compound	symmetry	case	functional	remark	work function [eV]	experiment
C	-	F$_{C}$ in a sheet, 1-in-32 replacement	DFT (PBE)	doubtful	4.84	-
CuZn	-	(110) slab, ≈8 Å thick, Cu → Ti substitution at the outermost Cu sites	DFT-LDA	-	4.76	-
Ge$_2$Mo	Pnma	(0 0 1) face, slab thickness = 12.8 Å	DFT (PBEsol)	-	4.02	-
CoGePtSi	P4mm	(1 1 0) face, slab thickness = 9.3 Å	DFT-LDA	-	5.22	-
NZr	P6$_3$/mmc	(10-10) face, slab thickness = 11.0 Å	WC	-	3.40	NZr (Fm-3m): work function = 3.9 eV
TiSnSe4	-	sheet	RPBE	-	5.57	-
Hf2Si	-	(101) film, about 10 Å thick	DFT (PBE)	-	3.10	-
HfSe$_2$SnTe$_2$	Pm	two-dimensional structure, N = 2 layers	PBE+D3(BJ)	doubtful	5.39	-
RuNiCu3	I4mm	(110) surface, 7.1 Å film	DFT-LDA	-	4.96	-
CuHf$_2$Pt	P4/mmm	(1 1 0) face, slab thickness = 4.7 Å	optB88-vdW	-	4.29	-
MoSi$_4$W	P2$_1$/m	(0 1 0) face, slab thickness = 4.6 Å	r2SCAN meta-GGA	-	4.41	-
ScInN2	P4/mmm	(110) surface, 6.8 Å film	DFT (PBE)	-	3.61	-
C$_2$HfNb	-	(11-20) slab, approx. thickness: 8 Å, orientation: {110} (parent cubic basis), substitution: Ta for outermost Nb	DFT (PBE)	-	3.70	-
LiNiO$_2$	I4$_1$/amd	(0 0 1) face, slab thickness = 6.3 Å	DFT (PBEsol)	-	5.08	-
CdI2-type FeI$_2$	-	two-dimensional structure, N = 4 layers	r²SCAN+rVV10	-	5.00	-
NbRu2Al	P4/mmm	(110) surface, 8.8 Å film	PW91	-	4.60	-